Simulation summary

| Compound | Space group | Case | Functional | Remark | Result | experimental value |
|---|---|---|---|---|---|---|
| bcc K | - | -1.6% biaxial strain parallel to (110) | r2SCAN | - | D(E) averaged from about 0.2 eV below to about 0.2 eV above EF 0.700 states/eV per atom; mean Fermi velocity ⟨vF⟩ 8.959 10⁵ m/s; Drude ħω_p (rms average over x, y and z) 4.269 eV; orientation-averaged ρλ product 22.68 10⁻¹⁶ Ω m²; E(ε) − E(0) 0.699 meV/atom; average of the two in-plane principal stresses (tension taken as positive) -0.101 GPa | unstrained K (bcc, Im-3m): plasma energy 3.72 eV (optical) |
| Ga | Cmce, orthorhombic | uniaxially strained by -1% along [100] | PBEsol | doubtful: the k-mesh, or the interpolation on it, may be too coarse | intrinsic resistivity at 300 K 12.7 uOhm cm | unstrained Ga (Cmce): resistivity 14.85 μΩ cm (293 K) |
| lead magnesium sulfide Pb2MgS3 | P-3m1, trigonal | - | PBEsol | - | bulk modulus B0 65 GPa | - |
| BeCdSSe | P3m1, trigonal | - | GW (G₀W₀@PBE) | - | calculated band gap 2.06 eV | - |
| Ta2VN3 | P-6m2 | on the lattice of Ta2NbN3 | PBEsol | - | D(E) averaged from about 0.2 eV below to about 0.2 eV above EF 0.075 states/eV per atom | - |
| Pb | I41/amd, tetragonal | - | LDA (VWN) | doubtful | mean Fermi velocity ⟨vF⟩ 11.65 10⁵ m/s | - |
| potassium lanthanum sulfide KLaS2 | R-3m, rhombohedral | - | GW (G₀W₀@PBE) | - | calculated min. direct gap 4.405 eV | - |
| intermetallic VFe2In | Fm-3m, cubic | - | PET-OMAD-S (machine-learned potential) | without LO-TO splitting | highest Γ-point phonon frequency 261 1/cm | - |